DFT results

| Formula | Case | Method | Remark | Result |
|---|---|---|---|---|
| clean copper (111) surface | reaction [C5H7O2]* + HfCpCl3 → Cl* + [C5H7O2]Hf(C5H5)Cl2* (HfCpCl3 = trichloro(cyclopentadienyl)hafnium) at a full inhibitor layer of acetylacetone (enol) (bound by Hacac → C5H7O2* + ½ H2; 2.7 per nm²), 1.48 nm² cell | rev-vdW-DF2//r2SCAN+rVV10 | not checked against measurements; a product has no bond to the surface, and might desorb | reaction energy with the products still adsorbed, referenced to the separated reactants -1.87 eV |
| reaction Ni(tmeda)Cl2* + SiCl3* → Ni(tmeda)Cl* + SiCl4* on Si-terminated NiSi2(111) | tmeda: tetramethylethylenediamine | optB88-vdW//rev-vdW-DF2 | this method puts whole depositions too far uphill | surface reaction energy ΔE, each adsorbate in its own cell -0.61 eV |
| reaction Ni(Cp)* → Ni* + (Cp)* on Ni/Si-terminated NiSi(111) | - | rev-vdW-DF2 | this method puts whole depositions too far uphill | surface reaction energy ΔE, each adsorbate in its own cell -0.29 eV |
| the reaction CCO* → CO* + C* on Ir(111) precovered with 3.9 CO per nm² | 1.03 nm² cell | r2SCAN+rVV10//rev-vdW-DF2 | not checked against measurements | surface reaction energy ΔE, each adsorbate in its own cell -0.73 eV |
| reaction Rh(EtCp)* + H* → Rh* + EtCpH* on Rh(211) | EtCpH: 1-ethylcyclopentadiene | r2SCAN+rVV10//rev-vdW-DF2 | this method puts whole depositions too far uphill; the slab's lower magnetic state isn't used | surface reaction energy ΔE, each adsorbate in its own cell 0.52 eV |
| amorphous SiO2 film surface with an areal OH density of 4.1/nm² | reaction O-H* + Ta(NMe2)5 → O-Ta(NMe2)4* + HNMe2 (Ta(NMe2)5 = pentakis(dimethylamido)tantalum) at a full inhibitor layer of bis(dimethylamino)dimethylsilane (bound by SiMe2(NMe2)2 + H* → SiC4H12N* + C2H7N; 2.1 per nm²), 1.45 nm² cell | ωB97M-V//r2SCAN+rVV10 | not checked against measurements; one patch of a glass that a learned potential made; the slab has a lower form | reaction energy with the products still adsorbed, referenced to the separated reactants -0.33 eV; reaction energy from the separated reactants to the separated products 0.39 eV |
| Nb(110) whose terrace holds 0.8 Br atoms per nm² | etch step *NbBr + *Br → NbBr2(g) (the Nb is an adatom, and takes Br from the terrace), 1.23 nm² cell | rev-vdW-DF2//r2SCAN+rVV10 | not checked against measurements; its electronic state is in doubt | reaction energy to the adsorbed products, before desorption 0.01 eV |
| amorphous Al2O3 film surface with an areal OH density of 7.2/nm² | reaction OH* + AcOH → OAc* + H2O (AcOH = acetic acid), 1.11 nm² cell | ωB97M-V//r2SCAN+rVV10 | not checked against measurements; one patch of a glass that a learned potential made; other bonds change too; the slab has a lower form | reaction energy from the separated reactants to the separated products -0.67 eV; product desorption energy 0.24 eV |